Calculated properties

| crystal | case | theory | remark | activation barrier (from the adsorbed state) [eV] | transition-state energy (relative to the separated reactants) [eV] |
|---|---|---|---|---|---|
| amorphous SiO2 with 4.1 OH per nm² | reaction O-H* + PH3 → O-PH2* + H2, 1.45 nm² cell | optB88-vdW//r²SCAN+rVV10 | r2SCAN+rVV10 missed its lab check on barriers; one patch of a glass that a learned potential made; the slab has a lower form | 2.92 | 2.36 |